First-principles data

| Formula | Space group | Functional | Result |
|---|---|---|---|
| BiTi2Se6 | C2/m | r2SCAN+rVV10 | ρλ along the worst axis 105 ×10⁻¹⁶ Ω m² |
| Sc2GaB2 | Cmmm | r²SCAN | ρλ along the worst axis 25.0 ×10⁻¹⁶ Ω m² |
| Co5Ni4Pt4 | I4/m | r²SCAN | ρλ along the worst axis 12.5 ×10⁻¹⁶ Ω m²; current spin polarisation P 66 % |
| Sr2Ni17 | R-3m | r²SCAN | ρλ along the worst axis 15.5 ×10⁻¹⁶ Ω m²; current spin polarisation P 44 % |
| Ca2Co3Ir2B4 | Fmmm | r²SCAN | ρλ along the worst axis 21.5 ×10⁻¹⁶ Ω m² |
| ZrIr3 | P63/mmc | r²SCAN | ρλ along the worst axis 10.4 ×10⁻¹⁶ Ω m² |
| Sc3NiGe3 | C2/m | r²SCAN | ρλ along the worst axis 31.0 ×10⁻¹⁶ Ω m² |
| Y2RhSb | P21/m | r²SCAN | ρλ along the worst axis 149 ×10⁻¹⁶ Ω m² |
| Ca2Au3Zn5 | P-4m2 | r²SCAN | ρλ along the worst axis 23.8 ×10⁻¹⁶ Ω m² |
| Sc8PdCu2 | C2/m | r²SCAN | ρλ along the worst axis 67.4 ×10⁻¹⁶ Ω m² |
| Nb5Fe4P4 | I4/m | r²SCAN | ρλ along the worst axis 36.4 ×10⁻¹⁶ Ω m² |
| Ti6NbRh5 | Immm | r²SCAN | ρλ along the worst axis 22.4 ×10⁻¹⁶ Ω m² |